Calculations on the initial uptake of BCl3 with no inhibitor on bare Si(100), with buckled dimers (p(2×2)) versus methylated amorphous SiO2 (a model of SiOCH), with 2.8 Si-CH3 and 1.4 OH per nm² (precursor at 10 Pa) with transition-state theory on rev-vdW-DF2//r2SCAN+rVV10 (no better than guessing on published processes) (remark: this method missed its lab check on sticking probabilities; first steps on ideal surfaces, not a film's selectivity; one patch of a glass that a learned potential made; the slab may have a lower form; this approach missed its lab check on selectivity; uptake on bare Si may be too high) yield a log10 of the uptake-rate selectivity for bare Si over SiOCH at 400 °C of 4.4.